ferroelectric orthorhombic hafnium oxide, scandium substituting for hafnium, charge +1, spin 1, about C1 symmetry, nucleus: Hf with 7 O at 2.02 to 2.25 Å, 2.25 Å from the atom with the most spin
functional: HSE06
remark: a lower, rearranged state exists; the electron may be partly the host's own; the isotropic part lacks core polarization
principal ¹⁷⁷Hf hyperfine value (smallest in size): -6.76 MHz
principal ¹⁷⁷Hf hyperfine value (middle in size): -7.53 MHz
principal ¹⁷⁷Hf hyperfine value (largest in size): -8.18 MHz